{"compound": "tetragonal CoTi₄Zr", "space_group": "P4/mmm", "method": "DFT (LDA)", "average DOS within approximately ±0.2 eV of the Fermi level [states/eV per atom]": 1.066, "max. atomic spin moment ms [μ_B]": 0.000}
{"compound": "Sn2STe", "space_group": "Pmc21", "method": "HISS+SOC", "calculated width of the largest electronic gap close to EF [eV]": 0.700, "calculated energy separation between the highest filled and lowest empty states [eV]": 0.700}
{"compound": "tetragonal GaPd₂CaGe", "space_group": "P4/nmm", "system": "neutral native Ga interstitial (Gaᵢ), 30-atom host supercell, chemical potentials taken from the elemental phases", "method": "DFT-r2SCAN", "ΔEf [eV]": 1.56}
{"compound": "hexagonal GaYO₃", "space_group": "P6₃cm", "system": "S atom occupying an O lattice site (S_{O}) (site 3 of 4), substituted fraction x = 1/18", "method": "DFT-HSE06", "calculated width of the largest electronic gap close to EF [eV]": 4.014, "calculated energy separation between the highest filled and lowest empty states [eV]": 4.014}
{"compound": "Ru7Rh2Pt5", "space_group": "P3m1", "system": "Au substituting for Pt (site 2 of 5), 20% Au", "method": "WC", "average DOS within approximately ±0.4 eV of the Fermi level [states/eV per atom]": 1.151}
{"compound": "Cd5HgS3Se3", "space_group": "Cm", "system": "neutral Hg-on-Cd antisite (site 2 of 5), 36-atom cell", "method": "CAM-B3LYP", "calculated width of the largest electronic gap close to EF [eV]": 4.093, "calculated energy separation between the highest filled and lowest empty states [eV]": 4.093}
{"compound": "Sc6PdSi2", "space_group": "P31m", "system": "neutral Pd-on-Sc antisite (4-fold site), 27-atom cell", "method": "DFT-HSE06", "average DOS within approximately ±0.4 eV of the Fermi level [states/eV per atom]": 0.737}
{"compound": "AuBa₂P", "system": "slab cut parallel to the (110) plane, about 8 Å thick, orientation given in the ordered crystal's axes, with bismuth in place of the outermost phosphorus", "method": "DFT-PBEsol", "remark": "doubtful", "WF [eV]": 3.12}